Simulation summary

crystal; system; theory; remark; local s spin magnetization inside the PAW sphere [electrons]; on-site p spin magnetisation within the PAW radius [electrons]; d-orbital spin population in the atom's PAW sphere [electrons]
amorphous In-Ga-Zn oxide (In:Ga:Zn = 1:2:1); "Zn atom (neighbours O at 1.90, 1.93, 2.01 and 2.13 Å; nearest metal Ga at 2.96 Å; 6.19 Å from the defect) at an O vacancy holding one H (charge 0; as H on metal; the missing O was bonded to 1 In and 2 Ga; nearest metals Ga at 1.8 Å, Ga at 2.3 Å, Ga at 3.1 Å, In at 3.4 Å and Ga at 3.5 Å)"; HSE06 on r2SCAN geometries; "a learned potential made the glass; this form is never the stable one in HSE06"; 0.003; 0.003; 0.002